DFT results

HSE06 hybrid DFT run on oxygen vacancy in amorphous mixed In–Ga oxide, metal ratio In:Ga = 1:1, average over 8 sites, each O site surrounded by 3 In + 1 Ga (remark: a learned potential made the glass; not checked against measurements; the RPA puts such levels lower in energy; some of its traps are shallow in r2SCAN, and may ionise in a larger cell) finished: trap depth below EC of the (+2/0) level, after any downhill migration hop in each charge state = -0.57 eV